First-principles data

1. non-crystalline Al2O3 carrying 7.2 OH per nm² of surface, surface O atom (bonded to 2 Al; accepting an H bond from N; 1.0 Å below the adsorbate-free surface's top heavy atom) beside reacted Ta(NtBu)(NEt2)3 (turned into C16H41N4Ta (with H2 from the slab, on O)), coverage = 0.45/nm2: PBEsol ΔSCF on r2SCAN+rVV10 geometries (remark: its lab check passed, but had no case like this; one small patch, and a learned potential made the glass; the surface is metastable, as it has a lower form; other products may be lower) binding energy Eb of the oxygen 1s level with respect to the vacuum level of the surface without adsorbates (calibrated to one measured line) 534.57 eV, XPS chemical shift of O 1s from the substrate component -1.47 eV
2. bare hexagonal La2O3(0001), surface O atom (bonded to 4 La; 0.9 Å below the adsorbate-free surface's top heavy atom) beside reacted SiMe3Cl (split into C3H9Si (on O) and Cl (on La)), coverage 0.83 per nm²: PBEsol ΔSCF on r2SCAN+rVV10 geometries (remark: its lab check passed, but had no case like this; other products may be lower; a little less sure, as it converged slowly) binding energy Eb of the oxygen 1s level with respect to the vacuum level of the surface without adsorbates (calibrated to one measured line) 533.33 eV
3. hydroxylated wurtzite ZnO(0001), with 5.6 bridging OH per nm², surface O atom (bonded to 2 H and Zn; donating an H bond to F, donating an H bond to O; 0.6 Å above the adsorbate-free surface's top heavy atom) beside reacted ClF3 (split into ClF2 (on O and Zn) and F (on Zn)), coverage 0.92 per nm²: r2SCAN ΔSCF on r2SCAN+rVV10 geometries (remark: its lab check passed, but had no case like this; the slab has an unscreened polarization field; the slab's own field lowers the top's lines by roughly 0.2 eV against the substrate's; other products may be lower) binding energy Eb of the oxygen 1s level with respect to the vacuum level of the surface without adsorbates (calibrated to one measured line) 536.33 eV, XPS chemical shift of O 1s from the substrate component 3.05 eV, initial-state component of the O 1s binding energy shift with respect to the substrate line 1.13 eV
4. hydroxylated β-Ga2O3(010) surface with 5.8 terminal and 5.8 bridging OH groups per nm², surface O atom (bonded to 2 H; accepting an H bond from O, donating an H bond to F; 0.2 Å below the adsorbate-free surface's top heavy atom) beside reacted HF (split into F (on Ga) and H2O (with OH from the slab, with no bond to the surface)), coverage = 0.73/nm2: PBEsol ΔSCF on r2SCAN+rVV10 geometries (remark: its lab check passed, but had no case like this; other products may be lower) binding energy Eb of the oxygen 1s level with respect to the vacuum level of the surface without adsorbates (calibrated to one measured line) 538.88 eV, XPS chemical shift of O 1s from the substrate component 3.11 eV
5. non-crystalline HfO2 carrying 6.7 OH per nm² of surface, surface O atom (bonded to H and Hf, and to Ti of the adsorbate; 2.0 Å below the adsorbate-free surface's top heavy atom; one of 2 alike) beside intact adsorbed TiF4, coverage = 0.84/nm2: r2SCAN ΔSCF on r2SCAN+rVV10 geometries (remark: its lab check passed, but had no case like this; one small patch, and a learned potential made the glass; partly dissociated, with a bond stretched by over 18%; a bond of the surface opens) binding energy Eb of the oxygen 1s level with respect to the vacuum level of the surface without adsorbates (calibrated to one measured line) 536.11 eV, XPS chemical shift of O 1s from the substrate component 1.76 eV, initial-state component of the O 1s binding energy shift with respect to the substrate line 0.77 eV, O 1s final-state shift vs. the substrate line 0.99 eV
6. Mo(110)/a-Al2O3/Mo(110) stack with 6.2 extra O atoms per nm², O atom (bonded to 1 Al at 1.76 Å and 2 Mo at 2.06 to 2.10 Å; 3.6 Å from the defect's centre; 1.9 Å into the amorphous Al2O3 from the electrode's outer plane) at interstitial C (in the electrode's outer plane) in a stack: LAK ΔSCF on r2SCAN geometries (remark: atoms' shifts narrowly missed their lab check; one small model of the interface; the stack has a lower, rebuilt form; includes a wider rearrangement of the stack; the oxide's binding energies are probably too high) O 1s CEBE (zero at EF, scale calibrated to one measured line) 530.10 eV
7. pristine GaAs (110) facet, O atom (bonded to 2 O) of intact adsorbed O3, coverage = 0.74/nm2: HSE06 ΔSCF on r2SCAN+rVV10 geometries (remark: its lab check passed, but had no case like this; at best metastable, as a reacted form is lower; a bond of the surface opens; less sure, as electrons probably drifted into a level that the hole pulls down) binding energy Eb of the oxygen 1s level with respect to the vacuum level of the surface without adsorbates (calibrated to one measured line) 538.57 eV
8. low-cristobalite SiO2 (101) facet terminated by single silanols at 4.9/nm², surface O atom (bonded to H and Si, and to Ga of the adsorbate; donating an H bond to O; 0.1 Å below the adsorbate-free surface's top heavy atom) beside the adsorbed product of the step O-GaEt2* + O3 → O-GaEt(OOOEt)* (earlier: GaEt3 binds at O-H and loses Et as C2H6), coverage = 0.61/nm2: HSE06 ΔSCF on r2SCAN+rVV10 geometries (remark: its lab check passed, but had no case like this; the product may have lower forms) binding energy Eb of the oxygen 1s level with respect to the vacuum level of the surface without adsorbates (calibrated to one measured line) 539.41 eV, XPS chemical shift of O 1s from the substrate component 1.46 eV
9. hydroxylated monoclinic ZrO2(001) surface (7.5 bridging OH/nm²), O atom (in C6H17HfN2O; bonded to H and Hf, and to Zr of the surface) of the adsorbed product of the step O-Hf(NEtMe)3* + H2O → O-Hf(NEtMe)2(OH)* + HNEtMe (earlier: Hf(NEtMe)4 binds at O-H and loses NEtMe as HNEtMe), coverage = 0.93/nm2: r2SCAN ΔSCF on r2SCAN+rVV10 geometries (remark: its lab check passed, but had no case like this; the product may have lower forms) binding energy Eb of the oxygen 1s level with respect to the vacuum level of the surface without adsorbates (calibrated to one measured line) 536.72 eV, XPS chemical shift of O 1s from the substrate component 1.69 eV, initial-state component of the O 1s binding energy shift with respect to the substrate line 0.49 eV, O 1s final-state shift vs. the substrate line 1.20 eV
10. monoclinic ZrO2(010) between TiN(001) electrodes with 5.5 more O per nm², O atom (bonded to 3 Zr at 2.10 to 2.26 Å and 1 Y at 2.25 Å; bonded to the added Y; 4.5 Å into the monoclinic ZrO2(010) from the electrode's outer plane) at Y on Zr's site (2.9 Å into the monoclinic ZrO2(010) from the electrode's outer plane) in a stack: PBEsol ΔSCF on r2SCAN geometries (remark: atoms' shifts narrowly missed their lab check; one small model of the interface; the oxide's binding energies are probably too high) O 1s CEBE (zero at EF, scale calibrated to one measured line) 530.80 eV
11. (111)-oriented TiN with O on every N site of the next growth layer and H attached to one of every three such O atoms, surface O atom (bonded to 3 Ti, and to Hf of the adsorbate; 0.2 Å above the adsorbate-free surface's top heavy atom) beside reacted Hf(NEtMe)4 (turned into C12H35HfN4 (with H3 from the slab, on O)), coverage = 0.62/nm2: PBEsol ΔSCF on r2SCAN+rVV10 geometries (remark: its lab check passed, but had no case like this; an idealized termination; other products may be lower; the hole is probably overscreened in this small cell) BE(O 1s) relative to the Fermi edge with single-line experimental calibration 531.38 eV
12. uncovered (111) face of copper, O atom (in CO; bonded to C) of the adsorbed product of the step W(CO)6 → W(CO)5* + CO*, coverage = 1.14/nm2: r2SCAN ΔSCF on r2SCAN+rVV10 geometries (remark: its lab check passed, but had no case like this; the product may have lower forms) BE(O 1s) relative to the Fermi edge with single-line experimental calibration 531.34 eV
13. uncovered (110) face of molybdenum, O atom (bonded to C and Ru) of intact adsorbed Ru(acac)3, coverage = 0.65/nm2: r2SCAN ΔSCF on r2SCAN+rVV10 geometries (remark: its lab check passed, but had no case like this; partly dissociated, with a bond stretched by over 18%; at best metastable, as a reacted form is lower; a charge-transfer final state, so the main line may lie higher) BE(O 1s) relative to the Fermi edge with single-line experimental calibration 531.46 eV
14. Ir(111)-(2×2) with 0.25 ML of O in fcc sites, O atom (bonded to H and C, and to Ir of the surface; donating an H bond to O) of intact adsorbed tBuOH, coverage = 0.98/nm2: RPBE ΔSCF on r2SCAN+rVV10 geometries (remark: its lab check passed, but had no case like this) BE(O 1s) relative to the Fermi edge with single-line experimental calibration 532.31 eV
15. Si(100)-(2×1), with one Cl on each dimer atom, O atom (in C13H17HfO; bonded to C and Hf) of reacted Hf(MeCp)2Me(OMe) (split into C13H17ClHfO (with Cl from the slab, with no bond to the surface) and CH3 (on Si)), coverage 0.42 per nm²: HSE06 ΔSCF on r2SCAN+rVV10 geometries (remark: its lab check passed, but had no case like this; other products may be lower) binding energy Eb of the oxygen 1s level with respect to the vacuum level of the surface without adsorbates (calibrated to one measured line) 535.93 eV
16. amorphous Al2O3 between TaN(001) electrodes, mean line of the regular O atoms 3 to 5.5 Å from the metal in the amorphous Al2O3 in a stack: LAK ΔSCF on r2SCAN geometries (remark: one small model of the interface; the stack has a lower, rebuilt form; the oxide's binding energies are probably too high) O 1s CEBE (zero at EF, scale calibrated to one measured line) 532.81 eV
17. pristine Cu2O (111) facet, surface O atom (bonded to Cu, and to C and Al of the adsorbate; 1.1 Å above the adsorbate-free surface's top heavy atom) beside reacted AlMe2(OiPr) (split into C4H10AlO (on Cu and O) and CH3 (on O)), coverage = 0.81/nm2: HSE06 ΔSCF on r2SCAN+rVV10 geometries (remark: its lab check passed, but had no case like this; another termination may be more stable; the surface is metastable, as it has a lower form; includes a rearrangement of the slab; other products may be lower) binding energy Eb of the oxygen 1s level with respect to the vacuum level of the surface without adsorbates (calibrated to one measured line) 537.07 eV, XPS chemical shift of O 1s from the substrate component 1.40 eV
18. uncovered (0001) face of ruthenium, O atom (bonded to C and Ti, and to Ru of the surface; one of 3 alike) of intact adsorbed Ti(OiPr)4, coverage = 0.63/nm2: r2SCAN ΔSCF on r2SCAN+rVV10 geometries (remark: its lab check passed, but had no case like this) BE(O 1s) relative to the Fermi edge with single-line experimental calibration 531.63 eV
19. β-Si3N4(10-10) termination carrying 4.5 NH2 + 4.5 NH per nm², O atom (in O2; bonded to O; accepting an H bond from N) of reacted O3 (split into H2NO (with NH2 from the slab, with no bond to the surface) and O2 (on Si)), coverage = 0.76/nm2: HSE06 ΔSCF on r2SCAN+rVV10 geometries (remark: its lab check passed, but had no case like this; other products may be lower; less sure, as electrons probably drifted into a level that the hole pulls down) binding energy Eb of the oxygen 1s level with respect to the vacuum level of the surface without adsorbates (calibrated to one measured line) 536.40 eV
20. pristine MgO (100) facet, surface O atom (bonded to 4 Mg, and to Sn of the adsorbate; 0.4 Å above the adsorbate-free surface's top heavy atom) beside intact adsorbed Sn(NMe2)4, coverage = 0.71/nm2: HSE06 ΔSCF on r2SCAN+rVV10 geometries (remark: its lab check passed, but had no case like this) binding energy Eb of the oxygen 1s level with respect to the vacuum level of the surface without adsorbates (calibrated to one measured line) 533.97 eV, XPS chemical shift of O 1s from the substrate component 0.28 eV
21. bare cubic TaN(100), distorted, O atom (bonded to C, and to Ta of the surface) of intact adsorbed acetone, coverage 0.65 per nm²: PBEsol ΔSCF on r2SCAN+rVV10 geometries (remark: its lab check passed, but had no case like this; the thin slab distorts; the surface is metastable, as it has a lower form; the slab is probably too thin, so it may be 0.4 eV off) BE(O 1s) relative to the Fermi edge with single-line experimental calibration 530.77 eV
22. W(110)/a-Al2O3/W(110) stack with 6.2 extra O atoms per nm², O atom (bonded to 2 Al at 1.77 to 1.87 Å and 1 W at 2.53 Å; bonded to the added W; 4.6 Å into the amorphous Al2O3 from the electrode's outer plane) at W on Al's site (2.4 Å into the amorphous Al2O3 from the electrode's outer plane) in a stack: LAK ΔSCF on r2SCAN geometries (remark: atoms' shifts narrowly missed their lab check; one small model of the interface; the stack has a lower, rebuilt form; includes a wider rearrangement of the stack; the oxide's binding energies are probably too high) O 1s CEBE (zero at EF, scale calibrated to one measured line) 529.95 eV
23. clean (101)-oriented anatase-type TiO2 surface, O atom (bonded to C, and to Ti of the surface) of intact adsorbed acetic acid, coverage = 0.86/nm2: HSE06 ΔSCF on r2SCAN+rVV10 geometries binding energy Eb of the oxygen 1s level with respect to the vacuum level of the surface without adsorbates (calibrated to one measured line) 537.97 eV, XPS chemical shift of O 1s from the substrate component 2.32 eV
24. bare zinc-blende ZnS(110), O atom (bonded to Mo, and to Zn of the surface; one of 2 alike) of intact adsorbed MoO2Cl2, coverage = 0.82/nm2: HSE06 ΔSCF on r2SCAN+rVV10 geometries (remark: its lab check passed, but had no case like this; less sure, as electrons probably drifted into a level that the hole pulls down) binding energy Eb of the oxygen 1s level with respect to the vacuum level of the surface without adsorbates (calibrated to one measured line) 536.87 eV